CsNa2TaS4(1 0 0) (space group I-42m) (film 3.6 angstroms in thickness) was studied in hybrid DFT (HSE06), where its nearest-neighbor distance averaged over all atoms equals 2.547 Å, its geometric slab thickness excluding atomic radii equals 2.534 Å and its min. internuclear distance equals 2.285 Å.

Within hybrid DFT (HSE06), FePdP(1 0 0) (space group P4/nmm) (film 7.2 angstroms in thickness) is found to have an electron work function of 5.02 eV.

The (001) surface of Rh5CuAl6 (space group Immm) (6.4 Å film) was studied in r²SCAN+rVV10+SOC (remark: doubtful: it includes the strain energy of another functional's geometry), where its specific surface energy equals 2.01 J/m².

Ga3Al2PAs4(0 1 0) (space group Cm) (film 4.0 angstroms in thickness) was studied in hybrid DFT (HSE06), where its CBM depth below vacuum equals 3.45 eV.

FeGaAl(1 1 0) (space group I4mm) (film 10.7 angstroms in thickness) was studied in MGGAC, where its largest atomic spin magnetic moment equals 2.552 μB.

Au(Sn) (site 2 of 4) in Pb2Sn4Se5Te (space group P3m1) (1 in every 12 substituted) was studied in SG4, where its energy of substitution equals 1.55 eV.

A two-dimensional crystal of RhBr3 (space group C2/m) (thickness of 4 layers) was studied in HISS, where its calculated band gap equals 3.37 eV.

The (110) surface of Y8Al (space group I4/mmm) (14.8 Å film) was studied in DFT (r2SCAN), where its electron work function equals 3.07 eV.

Within DFT (r2SCAN), neutral Ag(Al) (next to 2 Ag and 10 Cu) in Ag2Cu7Al3 (space group Imm2) (36 atoms/cell) is found to have an average outward relaxation of the first-neighbor shell around the defect of 0.045 Å and a maximum atomic displacement in the host lattice of 0.071 Å.

Au(Pt) in PtCu6 (space group R-3m) (1 in every 4 substituted) was studied in SG4 (remark: doubtful: it includes the strain energy of another functional's geometry), where its energy of substitution equals 0.39 eV.

Within TM, MgLa3Al (space group Cmcm) (remark: doubtful: it includes the strain energy of another functional's geometry) is found to have a formation enthalpy of -0.18 eV/atom.

MnCu4ZnAl2 (space group P4/mmm) was studied in DFT-PBEsol, where its DOS near E_F (about ±0.4 eV) equals 0.380 states/eV per atom, its spin polarisation near the Fermi level equals -18.85 % and its largest atomic spin magnetic moment equals 3.141 μB.

Cr substituting for Ta in 1T-TaS2 (space group P-3m1) (1 in 9) was studied in DFT (r2SCAN), where its DOS near E_F (about ±0.4 eV) equals 0.411 states/eV per atom, its spin polarisation near the Fermi level equals -4.11 %, its net spin magnetisation per cell equals 2.51 μB and its largest atomic spin magnetic moment equals 2.628 μB.

The (100) surface of SrCo2GeP (space group I4mm) (7.5 Å film) was studied in hybrid DFT (HSE06), where its DOS near E_F (about ±0.2 eV) equals 0.357 states/eV per atom.

Within r²SCAN+D3(BJ), ordered HgSe0.75S0.25 (space group Pm) is found to have an electron effective mass m* of 0.33 m_0.

Within optPBE-vdW, Re substituting for Sn in Sr2SnO4 (space group Cmce) (1 in 4) (remark: doubtful: it includes the strain energy of another functional's geometry) is found to have an energy of substitution of 1.41 eV.

Within DFT (r2SCAN), Cu3Al2(10-11) (space group R-3m) (film 9.3 angstroms in thickness) (remark: doubtful) is found to have a DOS near E_F (about ±0.2 eV) of 0.300 states/eV per atom.

Cs4NiO4 (space group C2/m) was studied in DFT (r2SCAN), where its magnetization M equals 0.22 μ_B/atom.

Within DFT (LDA), PdNb2S4Se2 (space group C2/m) (remark: doubtful: it includes the strain energy of another functional's geometry) is found to have a formation enthalpy of -0.89 eV/atom.

ZrNiIr (space group Imma) was studied in DFT-PBEsol (remark: doubtful: the cell and its end members may not have kept one structure), where its formation energy referenced to the Fd-3m phases of ZrNi2 and ZrIr2 equals -91.52 meV/atom.

Within DFT (r2SCAN), a neutral Sn vacancy in TaNbSn4 (space group I4/mcm) (24-atom cell) (remark: doubtful: the result may have an error that comes from the set-up or the analysis) is found to have an average outward relaxation of the first-neighbor shell around the defect of -0.009 Å.

Within HISS, Ga(Pd) (site 2 of 2) in Ba2CaPd3O6 (space group Fmmm) (1 in every 6 substituted) is found to have a calculated maximum bandgap in the neighbourhood of the Fermi energy of 2.554 eV, a calculated HOMO-LUMO gap of 2.554 eV, a net spin magnetisation per cell of 1 μB and a largest atomic spin magnetic moment of 0.749 μB.

MnSn2 (space group I4/mcm) was studied in BEEF-vdW, where its DOS near E_F (about ±0.4 eV) equals 0.760 states/eV per atom, its spin polarisation near the Fermi level equals -25.77 % and its largest atomic spin magnetic moment equals 2.915 μB. Experimentally, it has an ordered moment of 2.33 μB (tetragonal, for Mn, 4.2 K).

K2HfHF5 (space group Amm2) was studied in DFT-PBEsol, where its shear modulus (VRH average) equals 24.51 GPa, its Hill Young's modulus E_H equals 63.98 GPa, its maximum phonon frequency at Γ (simulation cell) equals 1199 cm⁻¹, its ν_VRH equals 0.305, its longitudinal sound velocity v_l (polycrystalline) equals 4.216 km s⁻¹ and its Θ_D (elastic) equals 314.1 K.